[RPBE on r2SCAN geometries] Al3 Ni2 (space group P-3m1), vacancy-assisted W migration, substituting for Ni, as a complex with a vacant Ni site (remark: not checked against measurements): solute-vacancy binding energy (positive if they attract) = 0.74 eV